[optB86b-vdW] CdAs2 [P6_3/mmc]: magnetic moment = 0.00 μB per atom
[Boltzmann equation in r²SCAN+U] AlCrO3 [C2/c] (remark: without scattering by spins): ratio of the best direction's lattice thermal conductivity to the worst's at 300 K by the Boltzmann equation in r2SCAN+U = 1.27, lattice thermal conductivity in its worst direction at 300 K by the Boltzmann equation in r2SCAN+U = 27.65 W/(m K), mean lattice thermal conductivity in r2SCAN+U at 300 K = 30.96 W/(m K)
[r²SCAN+D4] TiTe5 [Cmcm]: bulk modulus = 24 GPa
[r²SCAN+U] CuGd3O6 [P-1]: bulk modulus = 141 GPa
[HSE06] SrMo2O2(P2O7)2 [P21/c] (remark: without scattering by spins): lattice thermal conductivity along a at 300 K by the Boltzmann equation in HSE06 = 1.83 W/(m K), lattice thermal conductivity along b at 300 K by the Boltzmann equation in HSE06 = 1.90 W/(m K), lattice thermal conductivity along c at 300 K by the Boltzmann equation in HSE06 = 1.93 W/(m K), mean lattice thermal conductivity with one isotope of each element at 300 K by the Boltzmann equation in HSE06 = 1.88 W/(m K), lattice thermal conductivity in its best direction at 300 K by the Boltzmann equation in HSE06 = 1.93 W/(m K)
[Boltzmann equation in r²SCAN+rVV10] SnGa4Sb2Te [I-42m]: share of the lattice thermal conductivity that is tunnelling between modes at 300 K by the Boltzmann equation in r2SCAN = 1.04 %, ratio of the best direction's lattice thermal conductivity to the worst's at 300 K by the Boltzmann equation in r2SCAN = 1.11, lattice thermal conductivity in its worst direction at 300 K by the Boltzmann equation in r2SCAN = 13.39 W/(m K), mean width of the phonons, as a share of their frequency, at 300 K by the Boltzmann equation in r2SCAN = 0.74 %, mean lattice thermal conductivity at 300 K by the Boltzmann equation in r2SCAN = 14.39 W/(m K)
[r²SCAN] GaIrCa [Pnma]: shear modulus = 35 GPa, Young's modulus = 95 GPa
[r²SCAN+rVV10] Ba2SrThTe7 [Imm2]: magnetic moment = 0.00 μB per atom
[r²SCAN] In2Sr6N [P-1]: formation energy = -0.54 eV per atom
[r²SCAN] CrZnLa3S7 [P6_3], (10-11) surface plane: surface energy = 0.75 J/m²
[r²SCAN+U] CrLaO4Cl [P2_1/c]: density = 4.08 g/cm³, energy above competing phases = 14 meV/atom
[r²SCAN] IrSc3 [Pnma], (031) surface plane: work function = 3.41 eV
[r²SCAN] Zr2NaAsTe2 [P-3m1]: formation energy = -1.23 eV per atom
[r²SCAN] In3Rh4Mn [Im-3m]: magnetic moment = 0.00 μB per atom
[r²SCAN] Ni2Tm6Si [Immm]: width of the hyperbolic range of photon energy = 0.00 eV, chroma C* = 2, lightness L* = 78, redness a* = 1, yellowness b* = 2, least plasma energy over polarisations = 1.73 eV
[r²SCAN] Ti4CN [P2_1/c]: formation energy = -1.11 eV per atom
[r²SCAN, Reuss's bound at 300 K] InCuTe2 [I-42d]: Reuss bulk modulus at 300 K by r2SCAN = 47.1 GPa; vs experiment: bulk modulus 45.4 GPa (chalcopyrite)
[Boltzmann equation in r²SCAN+U, with V's mass set to 24.3] VMg2O3 [I4/mmm], temperature: 300, mass of: V, mass: 24.3 (remark: without scattering by spins): mean lattice thermal conductivity at 300 K by the Boltzmann equation in r2SCAN+U, with one element's mass changed = 37.19 W/(m K), lattice thermal conductivity in its best direction at 300 K by the Boltzmann equation in r2SCAN+U, with one element's mass changed = 41.94 W/(m K), lattice thermal conductivity in its worst direction at 300 K by the Boltzmann equation in r2SCAN+U, with one element's mass changed = 27.68 W/(m K), ratio of the best direction's lattice thermal conductivity to the worst's at 300 K by the Boltzmann equation in r2SCAN+U, with one element's mass changed = 1.52, mean lattice thermal conductivity with one isotope of each element at 300 K by the Boltzmann equation in r2SCAN+U, with one element's mass changed = 39.72 W/(m K), lattice thermal conductivity along a at 300 K by the Boltzmann equation in r2SCAN+U, with one element's mass changed = 41.94 W/(m K)
[linear response in r²SCAN] Cs3Ag7 [Cmmm]: electron-phonon coupling λ in r2SCAN, with any correction for spin-orbit coupling = 0.33
[PBE0] MgPbF4 [Cmc2_1]: formation energy = -3.04 eV per atom
[HSE06] ordered ZnSiSb0.5As1.5 [C2]: formation energy = -0.19 eV per atom
[Boltzmann transport at a constant relaxation time (r²SCAN's bands fitted to HSE06's, with spin-orbit coupling)] ZrCu2Sr2S5 [C2/m], temperature: 900, bands: hse06: Seebeck coefficient without doping at 900 K = -102 μV/K
[HSE06, on the structure from r²SCAN+rVV10] Ga2MnSe4 [I-4]: electronic permittivity = 6.23
[r²SCAN+rVV10] Ba2Cu2ThS5 [C2/m]: density = 5.60 g/cm³, energy above competing phases = -42 meV/atom, cohesive energy = 5.27 eV/atom
[PBE0] In2Sc4O9 [P-3c1]: calculated band gap = 6.14 eV
[Meep, on r²SCAN+rVV10 with the gap of HSE06] PtGeS [Pca2_1]: wire-grid extinction ratio at 193 nm = 24.0 dB, wire-grid transmittance at 193 nm = 30 %
[HSE06] CdTe, temperature: 300: lattice thermal conductivity along c at 300 K by the Boltzmann equation in HSE06 = 6.85 W/(m K); vs experiment: thermal conductivity 6.3 W/(m K) (cubic, 300 K)
[r²SCAN] ordered K0.5Na0.5NbO3 [Pm]: density = 4.49 g/cm³, energy above competing phases = 13 meV/atom, cohesive energy = 5.92 eV/atom; vs experiment: K0.5Na0.5NbO3 (alloy, Amm2): density 4.46 g/cm³ (hot-pressed, dense ceramic)
[r²SCANh] low-temperature Li3AsO4: calculated least direct gap = 6.42 eV, calculated band gap with spin-orbit coupling = 6.29 eV, density = 3.23 g/cm³, energy above competing phases = -148 meV/atom; vs experiment: density 3.07 g/cm³ (orthorhombic, 288 K)
[r²SCAN+rVV10] Hg2MgS3 [Imm2]: volume = 24.5 Å³ per atom
[r²SCAN] HgAs2 [P6_3/mmc]: volume = 28.1 Å³ per atom
[r²SCAN+U] CuNi3O4 [Cmmm] (remark: the magnetic order is undecided): largest atomic moment = 1.66 μB, magnetisation = 0.00 T